Calculations on Sc₁₂PdIn₃ in P4/mmm, no. 123 with r²SCAN yield a PDOS(EF) of scandium 3d orbitals per eV per atom of Sc of 0.88, a PDOS(EF) of palladium 4d orbitals per eV per atom of Pd of 0.23, a PDOS(EF) of indium 5s orbitals per eV per atom of In of 0.006 and a PDOS(EF) of indium 5p orbitals per eV per atom of In of 0.24.
Calculations on MgZrBi in P4/nmm with r²SCAN yield a PDOS(EF) of zirconium 4d orbitals per eV per atom of Zr of 0.62, a PDOS(EF) of bismuth 6s orbitals per eV per atom of Bi of 0.001 and a PDOS(EF) of bismuth 6p orbitals per eV per atom of Bi of 0.044.
With r²SCAN, we obtain for Sc₂Cu₃ in Cmce, no. 64 a PDOS(EF) of scandium 3d orbitals per eV per atom of Sc of 1.38 and a PDOS(EF) of copper 3d orbitals per eV per atom of Cu of 0.12.
With r²SCAN, we obtain for HfTa₂Nb₃ in P4/mmm, no. 123 a PDOS(EF) of hafnium 5d orbitals per eV per atom of Hf of 1.51, a PDOS(EF) of tantalum 5d orbitals per eV per atom of Ta of 1.19 and a PDOS(EF) of niobium 4d orbitals per eV per atom of Nb of 1.40.
With r²SCAN, we obtain for VAl14 in P42/mnm a PDOS(EF) of vanadium 3d orbitals per eV per atom of V of 1.40 and a PDOS(EF) of aluminum 3p orbitals per eV per atom of Al of 0.24.
With r²SCAN, we obtain for Y₄Ni₂InSn₄ in C2/m, no. 12 a PDOS(EF) of yttrium 4d orbitals per eV per atom of Y of 0.49, a PDOS(EF) of nickel 3d orbitals per eV per atom of Ni of 0.47, a PDOS(EF) of indium 5s orbitals per eV per atom of In of 0.031, a PDOS(EF) of indium 5p orbitals per eV per atom of In of 0.19, a PDOS(EF) of tin 5s orbitals per eV per atom of Sn of 0.013 and a PDOS(EF) of tin 5p orbitals per eV per atom of Sn of 0.21.
Calculations on La₄MgAg₅ in P4/mmm, no. 123 with r²SCAN yield a PDOS(EF) of lanthanum 5d orbitals per eV per atom of La of 1.43, a PDOS(EF) of lanthanum 4f orbitals per eV per atom of La of 0.13 and a PDOS(EF) of silver 4d orbitals per eV per atom of Ag of 0.078.
Calculations on Sc₂V₄Cu₃C₃ in C2/c, no. 15 with r²SCAN yield a PDOS(EF) of scandium 3d orbitals per eV per atom of Sc of 0.66, a PDOS(EF) of vanadium 3d orbitals per eV per atom of V of 1.32, a PDOS(EF) of copper 3d orbitals per eV per atom of Cu of 0.21 and a PDOS(EF) of carbon 2p orbitals per eV per atom of C of 0.11.
With r²SCAN, we obtain for Ca₂MgRh₄Ge₃ in P4̄m2, no. 115 a PDOS(EF) of calcium 3d orbitals per eV per atom of Ca of 0.25, a PDOS(EF) of rhodium 4d orbitals per eV per atom of Rh of 0.36, a PDOS(EF) of germanium 4s orbitals per eV per atom of Ge of 0.052 and a PDOS(EF) of germanium 4p orbitals per eV per atom of Ge of 0.35.
With r²SCAN, we obtain for Fe₃NiSb₁₂ in R3̄, no. 148 a PDOS(EF) of iron 3d orbitals per eV per atom of Fe of 0.27, a PDOS(EF) of nickel 3d orbitals per eV per atom of Ni of 0.019, a PDOS(EF) of antimony 5s orbitals per eV per atom of Sb of 0.002 and a PDOS(EF) of antimony 5p orbitals per eV per atom of Sb of 0.044.
Calculations on Ba₂Pd in P6₃mc, no. 186 with r2SCAN+rVV10 yield a PDOS(EF) of barium 5d orbitals per eV per atom of Ba of 0.44 and a PDOS(EF) of palladium 4d orbitals per eV per atom of Pd of 0.023.
With r²SCAN, we obtain for La₂Rh₄PtSn₃ in P4̄m2, no. 115 a PDOS(EF) of lanthanum 5d orbitals per eV per atom of La of 0.61, a PDOS(EF) of lanthanum 4f orbitals per eV per atom of La of 0.085, a PDOS(EF) of rhodium 4d orbitals per eV per atom of Rh of 0.53, a PDOS(EF) of platinum 5d orbitals per eV per atom of Pt of 0.63, a PDOS(EF) of tin 5s orbitals per eV per atom of Sn of 0.063 and a PDOS(EF) of tin 5p orbitals per eV per atom of Sn of 0.37.
Calculations on TiPdPtGa in I4̄m2, no. 119 with r²SCAN yield a PDOS(EF) of titanium 3d orbitals per eV per atom of Ti of 0.51, a PDOS(EF) of palladium 4d orbitals per eV per atom of Pd of 0.24, a PDOS(EF) of platinum 5d orbitals per eV per atom of Pt of 0.19, a PDOS(EF) of gallium 4s orbitals per eV per atom of Ga of 0.007 and a PDOS(EF) of gallium 4p orbitals per eV per atom of Ga of 0.19.
With r²SCAN, we obtain for Sr₂AuAl₃ in Fmmm, no. 69 a PDOS(EF) of strontium 4d orbitals per eV per atom of Sr of 0.46, a PDOS(EF) of gold 5d orbitals per eV per atom of Au of 0.089 and a PDOS(EF) of aluminum 3p orbitals per eV per atom of Al of 0.65.
Calculations on Y₆ZrS₈ in Fm3̄m, no. 225 with r²SCAN yield a PDOS(EF) of yttrium 4d orbitals per eV per atom of Y of 0.57, a PDOS(EF) of zirconium 4d orbitals per eV per atom of Zr of 2.00 and a PDOS(EF) of sulfur 3p orbitals per eV per atom of S of 0.079.
With r²SCAN, we obtain for HoVB4 in Pbam a PDOS(EF) of holmium 5d orbitals per eV per atom of Ho of 0.18, a PDOS(EF) of vanadium 3d orbitals per eV per atom of V of 0.58 and a PDOS(EF) of boron 2p orbitals per eV per atom of B of 0.051.
Calculations on Mg₄Pt in Pbam, no. 55 with r²SCAN yield a PDOS(EF) of platinum 5d orbitals per eV per atom of Pt of 0.13.
With r²SCAN, we obtain for LaAg3Al in I4mm a PDOS(EF) of lanthanum 5d orbitals per eV per atom of La of 1.27, a PDOS(EF) of lanthanum 4f orbitals per eV per atom of La of 0.13, a PDOS(EF) of silver 4d orbitals per eV per atom of Ag of 0.068 and a PDOS(EF) of aluminum 3p orbitals per eV per atom of Al of 0.90.
Calculations on Fe₃Ni in P4/mmm, no. 123 with r²SCAN yield a PDOS(EF) of iron 3d orbitals per eV per atom of Fe of 0.60 and a PDOS(EF) of nickel 3d orbitals per eV per atom of Ni of 0.32.
Calculations on PbOsO3 in Fd-3m with r²SCAN yield a PDOS(EF) of lead 6s orbitals per eV per atom of Pb of 0.040, a PDOS(EF) of lead 6p orbitals per eV per atom of Pb of 0.33, a PDOS(EF) of osmium 5d orbitals per eV per atom of Os of 1.42 and a PDOS(EF) of oxygen 2p orbitals per eV per atom of O of 0.16.
Calculations on Ni₁₂AlB₅ in Immm, no. 71 with r²SCAN yield a PDOS(EF) of nickel 3d orbitals per eV per atom of Ni of 0.47, a PDOS(EF) of aluminum 3p orbitals per eV per atom of Al of 0.24 and a PDOS(EF) of boron 2p orbitals per eV per atom of B of 0.21.
Calculations on Cr2Se3 in P-1 with r²SCAN yield a PDOS(EF) of chromium 3d orbitals per eV per atom of Cr of 0.043 and a PDOS(EF) of selenium 4p orbitals per eV per atom of Se of 0.049.
With r²SCAN, we obtain for MgNiSn4 in I4/mcm a PDOS(EF) of nickel 3d orbitals per eV per atom of Ni of 0.40, a PDOS(EF) of tin 5s orbitals per eV per atom of Sn of 0.080 and a PDOS(EF) of tin 5p orbitals per eV per atom of Sn of 0.30.
With r²SCAN, we obtain for Ca₆Pd₂Au in Immm, no. 71 a PDOS(EF) of calcium 3d orbitals per eV per atom of Ca of 0.50, a PDOS(EF) of palladium 4d orbitals per eV per atom of Pd of 0.098 and a PDOS(EF) of gold 5d orbitals per eV per atom of Au of 0.057.